DFT results

Formula  Space group  Case  Method  Remark  Relative resistivity change in a transverse magnetic field (orbital effect, averaged over three axes, B times mean free path of 100 T nm) [%]  Relative resistivity change in a transverse magnetic field (orbital effect, averaged over three axes, B times mean free path of 1000 T nm) [%]  Orbital magnetoresistance with field parallel to current (average of three axes, B times mean free path = 100 T nm) [%]  Orbital magnetoresistance with field parallel to current (average of three axes, B times mean free path = 1000 T nm) [%]
MgGa2  Pbam  r2SCAN structure, axes c < a < b  HSE06 + Boltzmann transport with a constant mean free path  not checked against measurements  3.6  70  1.5  20
insizwaite (platinum dibismuthide)  -  geometry optimized at the r²SCAN level  LAK + Boltzmann transport with a constant mean free path  not checked against measurements; without dispersion, so weakly bound layers or chains may lie too far apart  4.4  140  1.7  29
Y₃Au₂  P4/mbm  geometry optimized at the r²SCAN level  r2SCAN + Boltzmann transport with a constant mean free path  not checked against measurements  2.9  61  1.4  26
YIr₃B₂  P6/mmm  geometry optimized at the r²SCAN level  HSE06 + Boltzmann transport with a constant mean free path  not checked against measurements  1.5  51  0.58  10